With HSE06 on r²SCAN geometries, we obtain for an In atom (neighbours O at 2.01, 2.08, 2.09 and 2.11 Å; nearest metal Zn at 3.02 Å; 3.68 Å from the defect) at interstitial H (charge 0; as H on metal; nearest metals Zn at 1.8 Å, Ga at 3.1 Å, Zn at 3.2 Å, In at 3.2 Å and In at 3.3 Å) in a-InGaZnO$_4$ at a low density of 5.24 g/cm³ (remark: a learned potential made the glass; this method's Ga and In couplings were 30 to 70% too small in two measured radicals; the isotropic part lacks core polarization; this form is never the stable one in HSE06) an isotropic hyperfine interaction with the indium-115 nucleus of -7.9 MHz, a principal hyperfine parameter A$_{ii}$ of ¹¹⁵In (smallest in magnitude) of -7.1 MHz, a principal value of A(¹¹⁵In) with the second-largest magnitude of -8.0 MHz and a ¹¹⁵In HFCC (largest-magnitude principal component) of -8.5 MHz.